Computed values

| compound | space group | case | theory | substitution energy [eV] |
|---|---|---|---|---|
| ThSi2-type YSi₂ | I4₁/amd | La-on-Y substitution (LaY), on 1 of 10 sublattice sites | MS1 | -0.3 |